First-principles data

r2SCAN+rVV10 gives As₂K₄Pt [R3̄m] (at 300 K) a 50% thermal conductivity accumulation frequency of 28 1/cm and a 90% thermal conductivity accumulation frequency of 69 1/cm.
r²SCAN gives HfZrO4 [P-1] a bulk modulus (K) of 185 GPa.
r²SCAN predicts that AsGeNaO₅ [C2/c] (at 300 K) has a 100 × F_cubic/F_harmonic at classical thermal displacements of 15, a Γ_4ph as a percentage of Γ_total for heat-carrying phonons of 7 and a percentage of lattice thermal conductivity from wave-like tunnelling of 9.
HSE06+SOC predicts that holes in BaLaAgTe2S [Cmcm] has a maximum PF/τ at 300 K of 8.7 ×10¹⁰ W/(m K² s), a maximum PF/τ at 600 K of 19 ×10¹⁰ W/(m K² s) and a maximum PF/τ at 900 K of 30 ×10¹⁰ W/(m K² s).
r2SCAN+SOC gives holmium pentaphosphide [P2₁/m] (remark: The undoped crystal's own electrons and holes change the coefficient by 10 μV/K or more up to 10¹⁹ per cm³ at 600 K and up to 10²⁰ at 900 K, and the second set's often at heavier doping and lower temperature too. Those values, of which some even have their sign reversed, hang on the gap, and on giving electrons and holes the same relaxation time. r2SCAN usually makes a gap too narrow. In the DFT code and without spin-orbit coupling, HSE06 gives these bands a gap of 0.67 eV) a Seebeck coeff. (intrinsic, 3rd most conductive direction, 300 K) of 168 uV/K, a Seebeck coeff. (intrinsic, 3rd most conductive direction, 600 K) of 56 uV/K and a Seebeck coeff. (intrinsic, 3rd most conductive direction, 900 K) of 2 uV/K.
r²SCAN gives FPSrZn [P4/nmm] a pressure derivative of the highest mode frequency of 4.8 cm-1/GPa, a −d ln ω_max/d ln V of 0.92, a lowest mode Grüneisen constant from 50 cm-1 upwards of 0.92 and a bulk modulus (K) of 65 GPa.
r2SCAN+rVV10 predicts that Br₇Nb₃Se [P3m1] (at 300 K) has a frequency ω at which the normalized cumulative κL of 100 nm grains reaches 50% of 44 1/cm and a frequency ω at which the normalized cumulative κL of 100 nm grains reaches 90% of 90 1/cm.
r2SCAN+SOC predicts that electrons in the conduction band of BaClO₂Sb [Cmcm] has a maximum PF/τ at 300 K of 9.8 ×10¹⁰ W/(m K² s), a maximum PF/τ at 600 K of 20 ×10¹⁰ W/(m K² s) and a maximum PF/τ at 900 K of 29 ×10¹⁰ W/(m K² s).
r2SCAN+U gives Ba₅Mn₄O₂₁Y₈ [I4/m] (at 600 K) a 100 × F_cubic/F_harmonic at classical thermal displacements of 20, a Γ_4ph as a percentage of Γ_total for heat-carrying phonons of 12 and a percentage of lattice thermal conductivity from wave-like tunnelling of 45.
HSE predicts that Cs3Ho2Br9 [R-3c] has an electronic dielectric constant of 3.08, an index of refraction of 1.75, a birefringence δ of 0.003, a reflectivity below the band gap of 0.075 and a clamped-ion polarisability of 48.9 Å³ per formula unit.
r2SCAN+U gives Y2FeCrO6 [P21/c] (at 300 K) a κph ∥ a of 6.6 W/mK, a κL,b of 6.5 W/mK and a κL,c of 6.8 W/mK.
r2SCAN+rVV10 and r2SCAN predicts that TiSnO3 [P21/m] has a frequency of the strongest IR mode of 657 1/cm, an intensity of the strongest IR band of 1477 km/mol, a total intensity of the IR-active modes of 6699 km/mol and a highest polar LO phonon frequency of 851 1/cm.